When YbHg2 (space group P6/mmm) is calculated with DFT (r2SCAN), the bulk modulus is 54 GPa.
When Ca4ScSn3 (space group I4/mcm) is calculated with DFT (r2SCAN), the bulk modulus is 41 GPa.
We ran DFT (r2SCAN) on Sc3ZrRh (space group C2/m, No. 12) and found that its bulk modulus is 80 GPa.
When Sc2VO4(AsO4) (space group I-4m2, No. 119) is calculated with DFT (r2SCAN), the bulk modulus is 163 GPa.
When SrMn6O12 (space group C2/m) is calculated with r2SCAN+U, the bulk modulus is 136 GPa.
When Y6Al2C (space group Fm-3m, No. 225) is calculated with DFT (r2SCAN), the bulk modulus is 61 GPa.
We ran DFT (r2SCAN) on KV5Se8 (space group Cm, No. 8) and found that its bulk modulus is 55 GPa.
When UVC2 (space group Pnma, No. 62) is calculated with DFT (r2SCAN), the bulk modulus is 248 GPa.
We ran DFT (r2SCAN) on VRh2Cu (space group Pmmn) and found that its bulk modulus is 244 GPa.
We ran DFT (r2SCAN) on Hf5N2 (space group C2/c, No. 15) and found that its bulk modulus is 174 GPa.
We ran DFT (r2SCAN) on Mg2NiRh2PdZn2 (space group P-4m2, No. 115) and found that its bulk modulus is 146 GPa.
We ran DFT (r2SCAN) on TlGa(SeO4)2 (space group C2/m, No. 12) and found that its bulk modulus is 39 GPa.
We ran DFT (r2SCAN) on URh2Ge2 (space group P4/nmm) and found that its bulk modulus is 153 GPa.
We ran DFT (r2SCAN) on Fe4Ir2AlSi (space group P-4m2, No. 115) and found that its bulk modulus is 207 GPa.
When Mg6InSn2 (space group Immm) is calculated with DFT (r2SCAN), the bulk modulus is 46 GPa.
We ran DFT (r2SCAN) on BaBiO(AsO4) (space group P-1, No. 2) and found that its bulk modulus is 37 GPa.
We ran DFT (r2SCAN) on Ag3Au4In2 (space group C2/m) and found that its bulk modulus is 113 GPa.
We ran DFT (r2SCAN) on SrPd6Si4 (space group P-6m2, No. 187) and found that its bulk modulus is 154 GPa.
We ran DFT (r2SCAN) on Tl2BaP4O12 (space group I-4) and found that its bulk modulus is 26 GPa.
We ran DFT (r2SCAN) on SrMgInAl2 (space group Imm2) and found that its bulk modulus is 49 GPa.
When FeCo2InC (space group P4/mmm, No. 123) is calculated with DFT (r2SCAN), the bulk modulus is 190 GPa.
When SrIr3Sn2 (space group P6/mmm, No. 191) is calculated with DFT (r2SCAN), the bulk modulus is 146 GPa.
We ran DFT (r2SCAN) on V6MoRh (space group Cmmm) and found that its bulk modulus is 223 GPa.
We ran DFT (r2SCAN) on LaHf2CuP4 (space group Cmcm, No. 63) and found that its bulk modulus is 110 GPa.
We ran DFT (r2SCAN) on thallium tetrafluoroaluminate (space group C2/c, No. 15) and found that its bulk modulus is 51 GPa.
When Ni(NO3)2·4H2O (space group P-1, No. 2) is calculated with r2SCAN+U+rVV10, the bulk modulus is 32 GPa.
When LaRu2Zn2B (space group P4/mmm) is calculated with DFT (r2SCAN), the bulk modulus is 135 GPa.
When LaRhAsN (space group P4/nmm) is calculated with DFT (r2SCAN), the bulk modulus is 145 GPa.
We ran DFT (r2SCAN) on Mg3Au2Bi (space group P4/mmm) and found that its bulk modulus is 67 GPa.
We ran DFT (r2SCAN) on Ta2Nb3W3 (space group Immm, No. 71) and found that its bulk modulus is 227 GPa.
We ran DFT (r2SCAN) on Y2Sc2Sn2C (space group I4/mmm) and found that its bulk modulus is 80 GPa.
We ran DFT (r2SCAN) on Y2Ir3Ge (space group P63/mmc, No. 194) and found that its bulk modulus is 180 GPa.